Computed values

SevenNet-l3i5 (machine-learned potential) predicts that PbMgAsO4F [C2/c, monoclinic] has a cell volume per atom of 13.9 Å^3/atom.
MACE-MPA-0 (machine-learned potential) gives a neutral nickel vacancy defect (next to 5 Ge, 4 Ni and 4 Pd) in Pd3Ni5Ge4 (palladium nickel germanide) [Pm, monoclinic] (24-atom supercell, referenced to the pure elements) a defect formation enthalpy ΔHf of 0.68 eV.
PBEsol predicts that a (1 1 0) slab of Cd2ZnSSe2 [Cmc2_1, orthorhombic] (6.2-Å-thick slab) has an electron affinity (EA) of 3.86 eV.
r2SCAN gives a (11-20) slab of V2RhC (vanadium rhodium carbide) [R3m, rhombohedral] (7.1-Å-thick slab) a density of states N(E) averaged over approximately EF ± 0.2 eV of 0.906 states/eV per atom.